Calculated properties

With PET-MAD-S 1.6 (machine-learned potential), we obtain for Si3O4 (space group Pbam) a volume of 10.0 Å³ per atom.